First-principles data

YAg2 (#139) by r2SCAN => bulk modulus K 82 GPa
Mn4Co4GeSi3 (Pm) by r2SCAN => bulk modulus K 167 GPa
Sr3Ac2Sn4 (#14) by r2SCAN+rVV10 => bulk modulus K 41 GPa
B2 ScRu by r2SCAN => bulk modulus K 152 GPa
In2SbSe (I41/amd) by r2SCAN+rVV10 => bulk modulus K 61 GPa
Ba4Ce2O7 (#64) by r2SCAN => bulk modulus K 53 GPa
Hf2IrN2 (#139) by PBEsol => bulk modulus K 287 GPa
ZnIn2SnP4 (I-42m) by r2SCAN => bulk modulus K 71 GPa
CaRh2O4 (#62) by r2SCAN => bulk modulus K 203 GPa
Th2FeB10 (#55) by r2SCAN => bulk modulus K 216 GPa
Sc2PtSi (#38) by r2SCAN+rVV10 => bulk modulus K 118 GPa
V2Mn4Al3 (I4/mmm) by r2SCAN => bulk modulus K 101 GPa
Sc4SiTe3 (P2/c) by r2SCAN+rVV10 => bulk modulus K 69 GPa
Ba24Zr5RuO36 (P-3) by r2SCAN => bulk modulus K 84 GPa
KCd2Ge2 (#139) by r2SCAN => bulk modulus K 45 GPa
Ba2Zn3Ge5 (#115) by r2SCAN => bulk modulus K 58 GPa
Ge3TeSe2 (Cm) by r2SCAN+rVV10 => bulk modulus K 38 GPa
Nb2CS MAX phase (P63/mmc) by PBEsol => bulk modulus K 216 GPa
BaFe3As3 (#11) by r2SCAN => bulk modulus K 51 GPa
CeCoAl (#12) by r2SCAN => bulk modulus K 87 GPa
BaGa2GeS6 (BGGS) (#1) by r2SCAN => bulk modulus K 33 GPa
HfZr4N (#15) by r2SCAN => bulk modulus K 121 GPa
Mg7In4 (P-6m2) by r2SCAN => bulk modulus K 45 GPa
RhPdB (#43) by r2SCAN+rVV10 => bulk modulus K 245 GPa